| Crystal | Symmetry | System | Functional | Remark | Result |
|---|---|---|---|---|---|
| monoclinic SrCaCd4Bi4 | P2/m | +1.5% (001) biaxial strain | DFT (PBEsol) | doubtful: the average over energy may be far from the value at the Fermi level itself, and can even change the other way | near-Fermi-level density of states (DOS, window half-width ≈ 0.2 eV) 0.044 states/eV per atom |
| tetragonal Sr2HfTiO6 | P4/m | -0.75% (001) biaxial strain | DFT (PBE) | - | electron effective mass m* 0.69 mₑ |
| orthorhombic SnGe3O8 | Cmmm | -2.4% strain applied along the [010] axis | PBE+D3 | - | calculated minimum vertical band gap 1.337 eV |
| hexagonal GeSnO4 | P-6m2 | - | MACE-MPA-0 (machine-learned potential) | - | V/N 25 Å^3/atom |
| orthorhombic ZrTi2VSi4 | Pmmm | at 6 GPa | r2SCAN+D3(BJ)-ATM | - | V/N 14 Å^3/atom |
| B20 CoSi | P2_13 | +2.4% (111) biaxial strain | DFT (PBEsol) | - | V/N 11 Å^3/atom |
| trigonal Ti3Nb3Al2C4 | P3m1 | - | DFT (PBE) | - | V/N 13 Å^3/atom |
| tetragonal Pb2CuTeO6 | I4/m | - | r2SCAN meta-GGA | - | maximum local spin moment 0.684 μB |